Calculated properties

1. F8LuNaZn2 (I422): DFT (r2SCAN) average electron effective mass 0.56 m₀